MS-PBEl predicts that Sr2Ca3Zn2 (P-1, No. 2) has a N(E) within ~0.4 eV of EF of 1.091 states/eV per atom.

LDA predicts that a neutral S vacancy (site 1 of 2) in Y8SiSe3S4 (R-3m) (32-atom cell) has a N(E) within ~0.4 eV of EF of 0.396 states/eV per atom.

PBEsol gives Au3Zn (Pm-3m, No. 221) a N(E) within ~0.4 eV of EF of 0.333 states/eV per atom.

r2SCAN+rVV10 predicts that a neutral strontium monovacancy in Sr2CaZn3Sn4 (P-4m2, No. 115) (30 atoms/cell) has a N(E) within ~0.4 eV of EF of 0.330 states/eV per atom.

PBEsol predicts that Mn2Au4Pd3 (C2/m, No. 12) (remark: not the ground state) has a N(E) within ~0.4 eV of EF of 0.446 states/eV per atom, a degree of spin polarisation around EF of -27.07 % and a largest local magnetic moment (spin contribution) of 3.985 μB.

HSE06 gives a neutral scandium monovacancy in Sc2Ta3C4 (C2/m, No. 12) (27 atoms/cell) a N(E) within ~0.4 eV of EF of 0.236 states/eV per atom.

HSE06 predicts that bromine on the nitrogen site in MoN (P3m1, No. 156) (site fraction 1/18) has a N(E) within ~0.4 eV of EF of 0.395 states/eV per atom.

HSE06 gives a neutral tungsten monovacancy (site 1 of 2) in W2Ir5Pt (Amm2, No. 38) (32 atoms/cell) a N(E) within ~0.4 eV of EF of 0.426 states/eV per atom.